orthorhombic Ta2Mo (space group Fmmm, orthorhombic) was studied in RPBE (remark: doubtful: it includes the strain energy of another functional's geometry), where its formation energy equals -0.06 eV atom⁻¹.
tetragonal Li2Mg2BiAs (space group P4mm, tetragonal) (superlattice, 1/1 stacking) was studied in PET-OMat-S (machine-learned potential), where its Hill-averaged shear modulus G_H equals 24.09 GPa, its VRH-averaged elastic modulus E equals 60.55 GPa and its highest phonon frequency at q = 0 for the cell used in the calculation equals 367.1 cm-1.
A sheet of ordered In0.5Ga0.5O was studied in r²SCAN+D3(BJ) (remark: doubtful), where its E_vac − E_VBM equals 7.67 eV.
orthorhombic TaVC2 (space group Imm2, orthorhombic) was studied in GGA-PBEsol, where its formation energy equals -0.16 eV atom⁻¹.
Within PBE+D3(BJ), a sheet of ordered AlTe0.5Se0.5 (remark: doubtful) is found to have an electron affinity of 3.61 eV.
orthorhombic NbWGe2Si2 (space group Cmmm, orthorhombic) was studied in PET-OMat-S (machine-learned potential), where its K_0 equals 169 GPa.
Within GGA-PBEsol, monoclinic Co2Sb2PS (space group Pm, monoclinic) is found to have an average DOS within approximately ±0.4 eV of the Fermi level of 0.300 states/eV per atom.
A sheet of CdInAlS4 (2L, θ = 180°, S aligned over a deeper S atom) was studied in PBE+D3(BJ) (remark: doubtful), where its E_vac − E_VBM equals 5.07 eV.
Within HSE06@PBE, a sheet of Bi2Se2Te (bilayer, 180° twist, Se on top of Te) is found to have an E_vac − E_VBM of 5.74 eV.
A sheet of indium monotelluride (bilayer, parallel stacking, Te above a hollow site) was studied in PET-OMat-S+D3(BJ) (machine-learned potential), where its interlayer binding energy E_b of the two sheets equals 0.307 J/m2.
orthorhombic YAlSi (space group Cmcm, orthorhombic) was studied in GGA-PBE, where its average DOS within approximately ±0.4 eV of the Fermi level equals 0.304 states/eV per atom.
A sheet of InS (two layers, turned 180°, S over S) was studied in PBE+D3(BJ), where its interlayer binding energy E_b of the two sheets equals 0.178 J/m2.
orthorhombic YTlOSe (space group Pmm2, orthorhombic) was studied in r²SCAN, where its calculated energy band gap equals 0.78 eV.
trigonal SnPbSSe (space group P3m1, trigonal) (superlattice, 4/4 stacking) was studied in GGA-PBEsol, where its ρ equals 6.773 g cm⁻³, its ⟨d_NN⟩ equals 2.858 Å, its a-axis lattice constant equals 4.069 Å, its lattice constant c equals 29.89 Å, its average distance from Pb to its 6 nearest neighbors equals 3.035 Å and its average distance from Sn to its 6 nearest neighbors equals 2.980 Å.
Within GGA-PBEsol, Ti2NbVSi3Pd (space group Pmm2) (1 + 1 superlattice) is found to have a volume of 14.1 Å³/atom.
Within vdW-DF-cx, monoclinic ordered Hf0.5Zr0.5O2 (space group Pc, monoclinic) is found to have a calculated energy band gap of 3.76 eV.